Q: What does r²SCAN give for diffusion of interstitial silicon in tungsten semicarbide [P-31m]?
A: The Bader charge of Si (at the transition state) is 0.59 e, the magnetic moment of Si (at the transition state) is 0.0 μB, the relaxation volume (at the transition state) is 14.8 Å³, the shortest Si-W distance (at the transition state) is 2.21 Å and the shortest Si-C distance (at the transition state) is 2.59 Å.

Task: estimate the PBEsol + transition-state theory with r2SCAN vibrations result for zirconium trialuminide [Pm-3m] (exactly stoichiometric) (remark: the same calculation in r2SCAN missed its lab check on diffusion in compounds; a lower path may exist).
Answer: Arrhenius activation energy at 300 °C of the net-transport (not tracer) diffusivity of whole formula units 2.55 eV, log10 of the net-transport (not tracer) diffusivity of whole formula units in cm²/s at 100 °C -36.0, log10 of the net-transport (not tracer) diffusivity of whole formula units in cm²/s at 300 °C -23.8 and log10 of the net-transport (not tracer) diffusivity of whole formula units in cm²/s at 400 °C -20.5

Q: What does HISS give for a substitutional nickel dopant in diamond-cubic germanium [Fd-3m] (total spin moment of 2 μB in the 0 charge state and 1 μB in the -1 charge state) (remark: the spin is unsure; this method missed its lab check)?
A: The transition level above valence band (0/-1) is 0.14 eV and the transition level below conduction band (0/-1) is 0.92 eV.
Measurements on Ge (Fd-3m) find a defect level above the valence band of 0.22 eV (for Ni, acceptor) and a defect level below the conduction band of 0.3 eV (for Ni, acceptor, upper level).

Task: estimate the B3LYP-D4/C-PCM with no outer waters result for aqueous [As(H2PO4)(OH)2] (trigonal pyramidal, singlet, ligand bound by 1 phosphoryl O, protonated at phosphoryl O ×2; ligand, in any protonation state: phosphate).
Answer: highest harmonic wavenumber 3744 cm-1

Task: estimate the harmonic transition-state theory on RPBE//rev-vdW-DF2 result for the reaction cyclo[CH2CH2CHCHCH]* → CpH* + H* on Al/Ni-terminated NiAl(110).
Answer: log10 of the forward rate constant in s⁻¹ (200 °C) 8.3, log10 of the forward rate constant in s⁻¹ (300 °C) 9.3, log10 of the forward rate constant in s⁻¹ (400 °C) 9.9 and log10 of the backward rate constant in s⁻¹ (300 °C, per site at unit coverages) 9.5

Task: estimate the r²SCAN result for interstitial H near the Si(001)/Si2N2O interface (4.3 Å into the amorphous Si2N2O from interface 2, bonded to 1 N at charge +1, bonded to 2 Si at charge -1, Fermi level at the VBM of Si, against H2 molecules) (remark: one site in one model; its depth differs with its charge; not checked against measurements).
Answer: formation energy (charge -1) 1.80 eV

Q: What does r2SCAN+rVV10//rev-vdW-DF2 give for cyclo[CH(SiCl2)CHCHCHCH]* → cyclo[CH(SiCl)CHCHCHCH]* + Cl* on Si-terminated C54-TiSi2(111) (remark: not checked against measurements)?
A: The reaction energy (each species adsorbed separately) is 0.11 eV.

Task: estimate the r2SCAN on HSE06 geometries result for lanthanum replacing aluminum in α-aluminum oxide [R-3c] (charge +1, spin 1/2, about C1 symmetry, nucleus: O with 3 Al at 1.86 to 1.95 Å, 1 O at 2.08 Å and 1 La at 2.22 Å, 2.08 Å from the atom with the most spin) (remark: in a test radical the isotropic part was over 25% off the all-electron value).
Answer: isotropic ¹⁷O hyperfine coupling a -82.4 MHz and axial ¹⁷O hyperfine coupling b (A∥ = a + 2b) -61.0 MHz

Q: What does HSE give for H on N's site in β-Si3N4 [P63/m] (on the 2c site with 3 Si neighbours at a mean 1.73 Å)?
A: The highest stable charge is 2 e and the lowest stable charge is -2 e.

Task: estimate the r2SCAN on HSE06 geometries result for the zinc vacancy paired with the zinc vacancy in IGZO [P2/m] (Ga and Zn ordered in rows, charge -1, spin 1/2, about C1 symmetry, nucleus: O with 1 O at 1.31 Å and 1 In at 2.27 Å, part of the defect and with the most spin) (remark: in a test radical the isotropic part was over 25% off the all-electron value).
Answer: isotropic ¹⁷O hyperfine coupling a -70.1 MHz and axial ¹⁷O hyperfine coupling b (A∥ = a + 2b) -86.5 MHz

Q: What does PBE0-D3(BJ)/SMD//B3LYP-D4 give for the aqueous cleavage of the Si-Ge bond of Si(OSiH3)(GeH3)2-GeH3 (a cluster model of SiGe under its native oxide) by OH⁻ (3 further explicit waters, etchant at 1 mol/L, associative path) (remark: this method missed its lab check; rough, as its top isn't a saddle; ωB97M-V's barriers for Ge and SiGe are far above those from measured etch rates)?
A: The Gibbs energy barrier at 25 °C (largest rise from the reactants or any minimum reached first) is 38.6 kJ/mol and the log10 of the Eyring rate per bond in s⁻¹ (25 °C, 1 mol/L of etchant) is 6.0.

Task: estimate the r²SCAN result for an H atom (neighbours Ga at 1.55 Å (which has 3 O), Zn at 1.93 Å (4 O), Zn at 2.15 Å (4 O); nearest O at 2.33 and 2.37 Å) at an O vacancy holding one H (charge -1; as H on metal; the missing O was bonded to 2 Ga and 2 Zn; nearest metals Ga at 1.4 Å, Ga at 1.7 Å, Ga at 2.1 Å, Ga at 3.0 Å and Ga at 3.6 Å) in a-Ga-Zn-O (cation ratio Ga:Zn = 5:1) (remark: such values missed their lab check, which had only other elements; a learned potential made the glass; metals trap two of the electrons, and in HSE06 such forms are almost never as stable as charge +1).
Answer: quadrupole coupling C_Q of ²H 0.085 MHz and field-gradient asymmetry η 0.24

Q: What does PBE0-D3(BJ)//ωB97X-D3(BJ) give for the removal of one bromine atom from an isolated ZrOBr2 molecule to leave ZrOBr (remark: not checked against measurements)?
A: The bond dissociation energy at 0 K is 4.37 eV.

Q: What does scalar-relativistic ωB97M-V give for a pair of neutral Sc and In atoms in vacuum (lowest-energy electronic solution found, vs. two non-interacting atoms) (remark: not checked against measurements)?
A: The interaction energy (1.3 Å apart) is 48.11 eV, the interaction energy (1.4 Å apart) is 33.18 eV, the interaction energy (1.5 Å apart) is 22.80 eV, the interaction energy (1.6 Å apart) is 15.71 eV, the interaction energy (1.8 Å apart) is 7.496 eV and the interaction energy (2 Å apart) is 3.449 eV.

Q: What does rev-vdW-DF2 give for the reaction CH3CH2C(O)CHCHCHCHCH* → CH3CH2C(O)CHCHCCHCH* + H* on Mo(110) (remark: not checked against measurements)?
A: The reaction energy (each species adsorbed separately) is -0.48 eV.

Task: estimate the GGA-PBEsol result for oxygen interstitial in an amorphous SiO2 capacitor stack with TaN(001) electrodes and 4.0 additional O atoms per nm² (interface 1, 3.3 Å on the electrode side, density per area 8.0×10¹³ cm⁻²) (remark: one site in one model).
Answer: Bader charge of the O atom -1.24 e

Q: What does LAK on r2SCAN geometries give for an O atom (bonded to 4 In; 3.78 Å from the defect) at interstitial H (charge -1; as a hydroxyl; nearest metals Zn at 2.5 Å, In at 2.6 Å, In at 2.8 Å, In at 2.9 Å and In at 2.9 Å) in a-In-Zn-O (cation ratio In:Zn = 5:1) (remark: such values missed their lab check; a learned potential made the glass; it may ionize in a larger cell; metals trap two of the electrons, and in HSE06 such forms are almost never as stable as charge +1; includes a lasting rearrangement of the glass)?
A: The quadrupole coupling C_Q of ¹⁷O is 2.80 MHz.

Task: estimate the GGA-PBEsol result for amorphous ScAl (a-ScAl) (melt-and-quench method) (remark: not fully relaxed; a learned potential made the glass).
Answer: density 2.98 g/cm³ and volume change from the Pm-3m crystal with as many atoms (uncertain by 0.5 points or more) 6.5 %

Task: estimate the PBE0-D3(BJ) result for the gas-phase reaction Hdmap → CH3N(CH3)CH2CHCH2 + H2O (Hdmap: 1-dimethylamino-2-propanol) (remark: not checked against measurements).
Answer: reaction enthalpy at 298 K 76.7 kJ/mol and reaction entropy at 298 K and 1 bar 162 J/(mol K)

Q: What does r2SCAN+rVV10 give for the reaction Si-C + HF → Si-F + H-C of one molecule with one Si-C bond in hydrogenated amorphous silicon carbonitride (SiCN:H) with 21% H (modelled as Si46N32C26H28) (at one 1.91 Å bond picked as typical, with the attacked Si bonded to 2 N and 2 C, and the leaving C to 4 Si at angles of 98°, 118° and 137° to the bond) (remark: the glass is a bond-switching model; other bonds change too; this glass's gap and easiest reactions may be those of defects)?
A: The zero-point correction to the reaction energy (from the free gas and the empty glass) is 0.13 eV.

Q: What does PBEsol on HSE06 geometries give for platinum at an interstitial site in diamond cubic silicon (charge +1, spin 1/2, about C2h symmetry, nucleus: Si with 4 Si at 2.34 to 2.36 Å, 2.34 Å from the atom with the most spin, mean of 2 alike) (remark: probably depends on the cell's size; the isotropic part lacks core polarization)?
A: The isotropic ²⁹Si hyperfine coupling a is 1.55 MHz and the axial ²⁹Si hyperfine coupling b (A∥ = a + 2b) is -1.02 MHz.

Task: estimate the r2SCAN+rVV10 result for an unsupported (010) nanosheet comprising 6 cationic layers of m-HfO2 (P21/c) (adsorbate-free (1 × 2) surface unit cell) (remark: not checked against measurements).
Answer: mean cation Bader charge in cation layer 1 (counted from the surface, mean of both faces) 2.61 e, mean cation Bader charge in cation layer 2 (counted from the surface, mean of both faces) 2.64 e and mean cation Bader charge in cation layer 3 (counted from the surface, mean of both faces) 2.65 e

Task: estimate the PBEsol on r2SCAN geometries result for Sn_Cu in a-Cu50Ta50 (average over sites) (remark: the same calculation in r2SCAN missed its lab check; a learned potential made the glass; only 1 site gave a value; sites were chosen for an easy hop of the host's atom).
Answer: activation energy of the vacancy hop relative to Cu's own (barrier difference less binding) -0.16 eV

Q: What does r2SCAN+rVV10//rev-vdW-DF2 give for the reaction CH3C(CH)C(CH2)CH3* + O* → CH3C(CH)C(CH)CH3* + OH* on the Ru(10-11) surface (remark: the same calculation in rev-vdW-DF2 missed its lab check)?
A: The activation barrier from the separately adsorbed reactants is 1.37 eV.